| crystal | space group | experiment | theory | remark | result |
|---|---|---|---|---|---|
| zinc-blende AlAs | F-43m | a = 5.66 Å (298 K), density = 3.732 g/cm³ (sphalerite, 293 K, X-ray density) | r2SCAN | - | unit cell dimension a 5.676 Å; ρ$_{calc}$ 3.701 g/cm³; mean nearest-neighbour distance 2.458 Å |
| LiMgAlF$_{6}$ | P312 | - | PBEsol | without LO-TO splitting | highest Γ-point phonon frequency 576 cm⁻¹ |